Calculated properties

Within r2SCAN+rVV10, the band of the Si-O stretch of OH bonded to Si (the 3rd highest in wavenumber of 3 such; 2 modes per cell) at the reacting site after the step O-SiHCl2* + H2O → O-SiHCl(OH)* + HCl (earlier: SiHCl3 binds at O-H and loses Cl as HCl) on amorphous SiO2 surface with 4.1 OH groups per nm² (1.5 nm² cell) (remark: such values missed their lab check in r2SCAN+rVV10; one small patch, and a learned potential made the glass; the product may have lower forms) is found to have a harmonic wavenumber of the band's lowest mode of 908 cm-1, a harmonic wavenumber of the band's highest mode of 941 cm-1, a harmonic wavenumber (as seen by a field normal to the surface) of 911 cm-1 and a harmonic wavenumber (as seen by a field parallel to the surface) of 922 cm-1.